First-principles data

Q: What does HSE06 on r2SCAN geometries give for a Zn atom (bonded to 6 O; 2.59 Å from the defect) at interstitial H (charge +1; as a hydroxyl; nearest metals Ga at 2.6 Å, In at 2.6 Å, Zn at 2.6 Å, Zn at 2.9 Å and Ga at 3.2 Å) in amorphous InGaZnO4 (remark: such values missed their lab check; a learned potential made the glass; includes a lasting rearrangement of the glass)?
A: The zinc-67 quadrupolar coupling C_Q is -14.5 MHz.